formula; space group; case; method; remark; isotropic ¹⁷O hyperfine constant A_iso [MHz]; anisotropic ¹⁷O hyperfine coupling constant b (A∥ = a + 2b) [MHz]; electric quadrupole interaction constant eQV_zz/h of O-17 [MHz]; N↑ − N↓ in the atom's Voronoi cell [electrons]
monoclinic HfO2; -; oxygen self-interstitial complexed with tin replacing hafnium, charge -1, spin 1/2, about C1 symmetry, nucleus: O with 3 Hf at 2.04 to 2.14 Å, 2.5 Å from the atom with the most spin; PBEsol on HSE06 geometries; this charge is never the stable one; -6.89; -7.92; 0.71; 0.048
α-Al2O3; R-3c; Hf on Al's site next to Zr on Al's site, charge -1, spin 1/2, about C1 symmetry, nucleus: O with 2 Al at 1.74 to 1.84 Å, 1 Hf at 2.07 Å and 1 Zr at 2.14 Å, 2.14 Å from the atom with the most spin; PBEsol on HSE06 geometries; -; 2.20; -3.72; -2.01; 0.049